Calculated properties

formula; space group; system; functional; E_vac − E_CBM [eV]
CaBi2O4; C2/m; (110) surface, 13.3 Å film; LDA; 3.91
WMoSTe3; P2_1/m; ultrathin sheet, 2L; rev-vdW-DF2; 3.75
Na3CoO2(100) surface; P4_2/mnm; t_film = 4.6 Å; GGA-PBEsol; 1.54
Sn3S4Se2; -; ultrathin sheet; r²SCAN; 5.18